the aqueous cleavage of the B-O bond of [B(OH)F2-OSiH3]⁻ (a cluster model of borosilicate glass) by HF2⁻, 3 further explicit waters, etchant at 1 mol/L, dissociative path
functional: PBE0-D3(BJ)/SMD//B3LYP-D4
remark: this method missed its lab check; no saddle was found, so a constrained structure stands in for it; continuum solvation is poor at so high a charge
ΔG(separated reactants → transition state 2) for forming the B–F bond at 25 °C: 84.7 kJ mol⁻¹

hydrolytic cleavage of the silicon–oxygen bond of the SiO2 model compound Si(OH)2F-OSiH3 by H3O⁺ in aqueous acid, 4 additional explicit water molecules, 1 M etchant, associative mechanism
functional: r2SCAN-D4/SMD//B3LYP-D4
remark: this method missed its lab check; in ωB97M-V/SMD it lies below a neighboring minimum, so is no barrier from that side; probably too high, as the hydronium must stay beside the bond
G(TS2) − G(separated reactants) for H transfer at 25 °C: 48.7 kJ mol⁻¹

the aqueous cleavage of the Si-N bond of Si(OH)3-N(SiH3)2 (a cluster model of silicon nitride) by water (helped by HF), 3 further explicit waters, etchant at 1 mol/L, associative path
functional: ωB97M-V/SMD//B3LYP-D4
remark: this method missed its lab check; in ωB97M-V/SMD it lies below a neighboring minimum, so is no barrier from that side
Gibbs free energy ΔG at 25 °C of the second transition state, in which the Si–N bond breaks and H is transferred, referenced to infinitely separated reactants: 48.6 kJ mol⁻¹

aqueous cleavage of the Si-O bond of Si(OH)3-OAs(OH)2 (a cluster model of arsenic-doped oxide) by water, model with 3 extra explicit waters, reacting associatively in pure water
functional: LC-ωPBE-D3(BJ)/SMD//B3LYP-D4
remark: this method missed its lab check; in ωB97M-V/SMD it lies below a neighboring minimum, so is no barrier from that side
G(TS2) − G(separated reactants) for H transfer at 25 °C: 72.0 kJ mol⁻¹

silicon nitride wet-etch step in which water, aided by H3PO4, cleaves the Si-N bond of the model cluster SiF3-NH2 in aqueous solution, 3 additional explicit water molecules, 1 M etchant, associative mechanism
functional: ωB97M-V/SMD//B3LYP-D4
remark: this method missed its lab check; in ωB97M-V/SMD it lies below a neighboring minimum, so is no barrier from that side
ΔG(TS2, 2 H transfers) vs. separated reactants at 25 °C: 24.1 kJ mol⁻¹

aqueous silicon–hydrogen bond oxidation in the Si(GeH3)F2–H cluster model of SiGe with H2O2 as the oxidant, stepwise oxidative pathway, 1 M etchant, 3 added explicit waters
functional: ωB97M-V/C-PCM//B3LYP-D4
remark: this method missed its lab check; probably too high, as this functional overestimates saddles with a long O-O bond
ΔG(TS2) vs. separated reactants (O–H formation, Si–H and O–O scission, H transfer, 25 °C): 102.9 kJ mol⁻¹

Si nitride Si-N scission by HF (Si(NH2)3-NHSi(NH2)3 cluster, aqueous phase), 3 additional explicit water molecules, 1 M etchant, associative mechanism
functional: r2SCAN-D4/SMD//B3LYP-D4
remark: this method missed its lab check; in ωB97M-V/SMD it lies below a neighboring minimum, so is no barrier from that side
G(TS2) − G(separated reactants) for H transfer at 25 °C: -25.9 kJ mol⁻¹

aqueous cleavage of the Si-O bond of SiH2(OSiH3)-OSiH3 (a cluster model of hydrogen silsesquioxane) by water (helped by H3PO4), 3 additional explicit water molecules, 1 M etchant, associative mechanism
functional: LC-ωPBE-D3(BJ)/SMD//B3LYP-D4
remark: this method missed its lab check; in ωB97M-V/SMD it lies below a neighboring minimum, so is no barrier from that side
Gibbs free energy ΔG at 25 °C of the second transition state, in which the Si–O bond breaks and H is transferred, referenced to infinitely separated reactants: 68.9 kJ mol⁻¹